First-principles data

ωB97M-V/SMD//B3LYP-D4 run on the first transition state in the aqueous cleavage of the Si-O bond of Si(OSiH3)2(OH)-OH (a cluster model of SiO2) by HF with H3PO4, 3 further explicit waters, etchant at 1 mol/L, its parts already together, associative path; at this point: Si-F forms and H transfer finished: Wiberg bond index of the Si–O bond to the leaving group = 0.72, charge of the central Si in Knizia's intrinsic atomic orbital scheme = 1.90 e, partial charge on the leaving oxygen from intrinsic atomic orbital analysis = -0.87 e, Si-F WBO (bond being formed) = 0.21
ωB97M-V/SMD//B3LYP-D4 run on second intermediate in the aqueous cleavage of the Si-O bond of Si(OSiH₃)F₂-OSiH₃ (a cluster model of SiO₂) by acid hydrolysis with H₃O⁺, 6 further explicit waters, etchant at 1 mol/L, associative path; at this point: adduct finished: Wiberg bond index of the Si–O bond to the leaving group = 0.70, charge of the central Si in Knizia's intrinsic atomic orbital scheme = 1.94 e, partial charge on the leaving oxygen from intrinsic atomic orbital analysis = -1.02 e
ωB97M-V/SMD//B3LYP-D4 run on reaction intermediate for Si–O bond cleavage by HF₂⁻ in the SiO₂ cluster model Si(OH)₃-OSiH₃ in aqueous solution, 6 further explicit waters, etchant at 1 mol/L, associative path; at this point: adduct finished: Wiberg bond index of the Si–O bond to the leaving group = 0.53, charge of the central Si in Knizia's intrinsic atomic orbital scheme = 1.90 e, partial charge on the leaving oxygen from intrinsic atomic orbital analysis = -1.03 e, Wiberg index of the Si–F bond just formed = 0.48
ωB97M-V/SMD//B3LYP-D4 run on second transition state in the aqueous cleavage of the Si-O bond of Si(CH3)(OH)2-OH (a cluster model of a low-k organosilicate) by water (helped by H3PO4), 3 further explicit waters, etchant at 1 mol/L, associative path; at this point: Si-O breaks and 2 H transfers finished: Wiberg bond index of the Si–O bond to the leaving group = 0.32, charge of the central Si in Knizia's intrinsic atomic orbital scheme = 1.78 e, partial charge on the leaving oxygen from intrinsic atomic orbital analysis = -0.71 e
ωB97M-V/SMD//B3LYP-D4 run on the intermediate in the aqueous cleavage of the Si-O bond of SiH(CH3)2-OSiH3 (a cluster model of a silylated oxide or low-k film) by HF, 3 further explicit waters, etchant at 1 mol/L, associative path; at this point: adduct finished: Wiberg bond index of the Si–O bond to the leaving group = 0.47, charge of the central Si in Knizia's intrinsic atomic orbital scheme = 1.38 e, partial charge on the leaving oxygen from intrinsic atomic orbital analysis = -1.01 e, Wiberg index of the Si–F bond just formed = 0.34
ωB97M-V/SMD//B3LYP-D4 run on third saddle point along the neutral hydrolysis path of the Si-O bond of Si(OH)₂F-OSi(OH)₃ (cluster model for SiO₂) in water, 6 further explicit waters, in pure water, associative path; at this point: H transfer finished: Wiberg bond index of the Si–O bond to the leaving group = 0.41, charge of the central Si in Knizia's intrinsic atomic orbital scheme = 1.92 e, partial charge on the leaving oxygen from intrinsic atomic orbital analysis = -0.92 e
ωB97M-V/SMD//B3LYP-D4 run on first transition state in the aqueous cleavage of the Si-O bond of Si(OH)3-OSi(NH2)3 (a cluster model of silicon oxynitride) by HF, 3 further explicit waters, etchant at 1 mol/L, associative path; at this point: Si-F forms finished: Wiberg bond index of the Si–O bond to the leaving group = 0.64, charge of the central Si in Knizia's intrinsic atomic orbital scheme = 1.92 e, partial charge on the leaving oxygen from intrinsic atomic orbital analysis = -1.02 e, Si-F WBO (bond being formed) = 0.20
ωB97M-V/SMD//B3LYP-D4 run on the intermediate in the aqueous cleavage of the Si-O bond of SiH(GeH3)2-OH (a cluster model of SiGe) by HF2⁻, 3 further explicit waters, etchant at 1 mol/L, associative path; at this point: adduct finished: Wiberg bond index of the Si–O bond to the leaving group = 0.44, charge of the central Si in Knizia's intrinsic atomic orbital scheme = 0.85 e, partial charge on the leaving oxygen from intrinsic atomic orbital analysis = -0.81 e, Wiberg index of the Si–F bond just formed = 0.41
ωB97M-V/SMD//B3LYP-D4 run on the first intermediate in the aqueous cleavage of the Si-O bond of Si(NH2)2(OH)-OSiH3 (a cluster model of silicon oxynitride) by H3PO4 with H3O⁺, 3 further explicit waters, etchant at 1 mol/L, its parts already together, associative path; at this point: adduct finished: Wiberg bond index of the Si–O bond to the leaving group = 0.70, charge of the central Si in Knizia's intrinsic atomic orbital scheme = 1.83 e, partial charge on the leaving oxygen from intrinsic atomic orbital analysis = -1.02 e
ωB97M-V/SMD//B3LYP-D4 run on TS3 of F⁻ attack on the Si-O bond of the SiF₃-OSi(OH)₃ cluster model of SiO₂ in aqueous solution, 6 further explicit waters, etchant at 1 mol/L, associative path; at this point: H transfer finished: Wiberg bond index of the Si–O bond to the leaving group = 0.55, charge of the central Si in Knizia's intrinsic atomic orbital scheme = 1.96 e, partial charge on the leaving oxygen from intrinsic atomic orbital analysis = -1.04 e
ωB97M-V/SMD//B3LYP-D4 run on first transition state in the aqueous cleavage of the Si-O bond of Si(CH2NH2)(OH)2-OSiH3 (a cluster model of a low-k film or a silane's monolayer) by H3PO4, 3 further explicit waters, etchant at 1 mol/L, associative path; at this point: Si-O forms finished: Wiberg bond index of the Si–O bond to the leaving group = 0.63, charge of the central Si in Knizia's intrinsic atomic orbital scheme = 1.79 e, partial charge on the leaving oxygen from intrinsic atomic orbital analysis = -1.03 e, Si-O WBO (bond being formed) = 0.23
ωB97M-V/SMD//B3LYP-D4 run on second transition state in the aqueous cleavage of the Si-O bond of Si(OH)2-O in the ring Si(OH)2O(SiH2O) (a cluster model of strained SiO2) by H2F3⁻, 3 further explicit waters, etchant at 1 mol/L, associative path; at this point: Si-O breaks and H transfer finished: Wiberg bond index of the Si–O bond to the leaving group = 0.34, charge of the central Si in Knizia's intrinsic atomic orbital scheme = 1.92 e, partial charge on the leaving oxygen from intrinsic atomic orbital analysis = -0.96 e